Computed values

At the r2SCAN level, Fe on Al's site in wurtzite AlN (space group P63mc) (neutral, 5 unpaired electrons) shows an off-center displacement of Fe of 0.00 angstrom.